Computed values

According to r2SCAN+rVV10, Cd2Si2As3I3 [Cm] (remark: doubtful) has a density of states within about 0.2 eV of the Fermi level of 0.161 states/eV per atom.
At the PBE0 level, Sr2ZrSnO6 [Amm2] shows a computed band gap of 5.09 eV.
At the WC level, NbSnS4 [P3m1] (remark: doubtful: it includes the strain energy of another functional's geometry) shows a formation energy of -0.75 eV per atom.
At the LDA level, BaLaC12 [P4/mmm] shows a density of states within about 0.4 eV of the Fermi level of 0.692 states/eV per atom.